First-principles data

- HfTi2Nb2C2N3 in No. 44: r2SCAN density of electronic states g(E) within roughly 0.4 eV on either side of the Fermi level 0.381 states/eV per atom, formation energy referenced to the Imm2 phases of Ti3Nb2C2N3 and Hf3Nb2C2N3 19.03 meV atom⁻¹
- HfZr2N3 in No. 164: PBE density of electronic states g(E) within roughly 0.4 eV on either side of the Fermi level 0.305 states/eV per atom
- V2W5N7 in No. 38: PBE density of electronic states g(E) within roughly 0.4 eV on either side of the Fermi level 0.501 states/eV per atom
- ordered PtGe0.5Si0.5 in No. 11: optB88-vdW density of electronic states g(E) within roughly 0.4 eV on either side of the Fermi level 0.290 states/eV per atom
- ZrTa2C3 in P-3m1: PBE density of electronic states g(E) within roughly 0.4 eV on either side of the Fermi level 0.300 states/eV per atom
- In4Bi3P in No. 107: PBEsol density of electronic states g(E) within roughly 0.4 eV on either side of the Fermi level 0.353 states/eV per atom, formation energy referenced to the P4/nmm phases of InBi and InP 34.09 meV atom⁻¹
- Ti2CN in No. 123: r2SCAN density of electronic states g(E) within roughly 0.4 eV on either side of the Fermi level 0.290 states/eV per atom
- WC-type NbN in No. 187, neutral V(Nb), 36-atom simulation cell, -0.5% equibiaxial strain parallel to (0001): PBE density of electronic states g(E) within roughly 0.4 eV on either side of the Fermi level 0.214 states/eV per atom